compound, symmetry, system, functional, remark, surface energy per unit area [J/m2]
(310)-oriented Ta2PtBe2 surface, P4/mbm, -, r²SCAN, -, 3.22
(01-12)-oriented Ni15ZnSi24 surface, P3m1, spin-paired calculation, r²SCAN, -, 1.69
(110)-oriented L12 TaRh3 surface, -, -, PBEsol, -, 3.09
(103)-oriented Y5Si4 surface, P41212, -, r²SCAN, -, 1.28
(010)-oriented γ-dicalcium silicate surface, -, -, r²SCAN, -, 1.08
(10-11)-oriented Sc8ZrTi9B36 surface, R-3m, -, r²SCAN, -, 3.45
(001)-oriented Pd3Cd surface, I4/mmm, -, r²SCAN, -, 1.51
(11-22)-oriented Tb10In3Sb3 surface, P-62m, -, r2SCAN+rVV10, -, 1.25
Cu2ZnSiS4, Pc, (032) surface, r²SCAN, may be polar, 0.48
(10-11)-oriented Cd2Al2O5 surface, R3m, -, r²SCAN, -, 0.48
Fe8Ni, I4/mmm, (100) surface, r²SCAN, -, 2.58
(101)-oriented BaPtBi surface, Pnma, -, r2SCAN+rVV10, -, 0.61
(211)-oriented Ba3InO surface, Pm-3m, -, r²SCAN, -, 0.49
(010)-oriented IrCuB surface, Fdd2, -, r²SCAN, -, 2.02
LiCu4Au3, P4/mmm, (112) surface, r²SCAN, -, 1.09
(01-18)-oriented Hf4N3 surface, R-3m, -, r²SCAN, -, 1.73
(11-20)-oriented SrTa4O11 surface, P6322, -, r²SCAN, -, 1.17
SmFe6Ga6, Immm, (001) surface, r²SCAN, -, 1.60
(11-22)-oriented Pt3Be2 surface, P-3m1, -, r²SCAN, -, 2.23
(0001)-oriented α-titanium(III) oxide surface, -, -, r²SCAN, -, 1.83
(11-26)-oriented Hg5SeS4 surface, R3m, -, r2SCAN+rVV10, -, 0.40
(201)-oriented MnIr2 surface, Cmmm, -, r²SCAN, -, 2.57
(001)-oriented SrSc2Pt3 surface, Pnma, -, r²SCAN, -, 1.00
(1-12)-oriented Sr4Hf3GeO12 surface, P-1, -, r²SCAN, -, 1.36
(10-10)-oriented ZrTi3As4 surface, P3m1, -, r²SCAN, -, 1.17
(211)-oriented SnGe3 surface, P-4m2, -, r²SCAN, -, 0.92
LaMn2Si2, I4/mmm, (103) surface, r²SCAN, -, 1.17
(110)-oriented K3NbTe4 surface, I-43m, -, r2SCAN+rVV10, -, 0.28
(116)-oriented Mg3CdZn12Te16 surface, I-4m2, -, r²SCAN, -, 0.49
(10-11)-oriented SrMg2 Laves phase surface, -, -, r²SCAN, -, 0.69
(21-31)-oriented Zr3Cu4Ge2 surface, P-62m, -, r²SCAN, -, 1.93
(-112)-oriented MgZr6N surface, P-1, -, r²SCAN, -, 1.52